DFT results

* tetragonal RbKAg2Te2 in P4mm, #99: HSEsol ΔEf -0.7 eV atom⁻¹
* monoclinic RhBiAs in P2_1/c, #14: DFT (r2SCAN) ΔEf -0.4 eV atom⁻¹
* BaCu2Se2 in Pnma: DFT-PBE ΔEf -0.9 eV atom⁻¹
* Li5MnO3 in C2/m: DFT-PBE ΔEf -1.6 eV atom⁻¹
* orthorhombic chromium(III) vanadate: r²SCAN+rVV10 ΔEf -2.5 eV atom⁻¹
* orthorhombic BaGdAuSe3 in Cmcm, #63: DFT-PBE ΔEf -1.5 eV atom⁻¹
* monoclinic MnV4O5 in C2/m, #12: DFT (r2SCAN) ΔEf -2.2 eV atom⁻¹
* tetragonal Mg4Mn2As2Te3 in I-4m2, #119: DFT (r2SCAN) ΔEf -0.8 eV atom⁻¹
* Ta4OsSi in P4/mcc, no spin: DFT-PBE ΔEf -0.3 eV atom⁻¹
* monoclinic NbI2Br2 in Cm, #8: r²SCAN+rVV10 ΔEf -0.8 eV atom⁻¹
* rhombohedral KBa3SnSb in R3m, #160: r²SCAN+rVV10 ΔEf -0.8 eV atom⁻¹
* orthorhombic Nd3B2N4 in Immm, #71: DFT-PBE ΔEf -1.3 eV atom⁻¹
* Na2AgO2 in Immm: DFT (r2SCAN) ΔEf -1.0 eV atom⁻¹
* monoclinic Y2Cu2TeSe3 in Cm, #8: hybrid DFT (HSE06) ΔEf -1.4 eV atom⁻¹
* rhombohedral ScSbO3 in R-3, #148: r²SCAN+D4 ΔEf -2.6 eV atom⁻¹
* NaTbSe2 in R-3m: r²SCAN+rVV10 ΔEf -2.0 eV atom⁻¹
* monoclinic Cs3AgAu2Sb2 in C2/m, #12: hybrid DFT (HSE06) ΔEf -0.5 eV atom⁻¹
* hexagonal iron monogermanide in P6/mmm, #191: DFT-PBE ΔEf -0.1 eV atom⁻¹
* trigonal AgAuTe2 in P-3m1, #164: r²SCAN+rVV10 ΔEf 0.1 eV atom⁻¹
* rhombohedral AlCr3O6 in R3, #146: r²SCAN+U ΔEf -2.6 eV atom⁻¹
* rhombohedral KSc(SO4)2 in R3, #146: PBE0 ΔEf -2.1 eV atom⁻¹
* B1 cadmium monoxide: DFT (r2SCAN) ΔEf -1.3 eV atom⁻¹ [measured: formation enthalpy = -258.4 kJ/mol, or -1.339 eV/atom (cubic, 298 K)]
* Lu2NiCoO6 in P21/c: hybrid DFT (HSE06) ΔEf -2.4 eV atom⁻¹
* VCo6Be16 in Fd-3m: DFT (r2SCAN) ΔEf 0.0 eV atom⁻¹
* orthorhombic CeRh4In3 in Cmmm, #65: DFT-PBE ΔEf -0.5 eV atom⁻¹
* monoclinic Li3Ni2MnO6 in C2/m, #12: DFT (r2SCAN) ΔEf -1.8 eV atom⁻¹
* orthorhombic ZnBeS2 in Pmc2_1, #26: DFT-PBE ΔEf -0.9 eV atom⁻¹
* monoclinic NaNd2OsO6 in P2_1/c, #14: DFT (r2SCAN) ΔEf -2.6 eV atom⁻¹
* orthorhombic BaYb2Au2Sb2 in Immm, #71, spin-restricted: DFT-PBE ΔEf -0.9 eV atom⁻¹
* Li10Cu2BN5 in C2/m: DFT (r2SCAN) ΔEf -0.5 eV atom⁻¹
* tetragonal Rb2NaTaS4 in I-42m, #121: r²SCAN+rVV10 ΔEf -1.4 eV atom⁻¹
* zircon-type gadolinium orthovanadate: r²SCAN+rVV10 ΔEf -3.3 eV atom⁻¹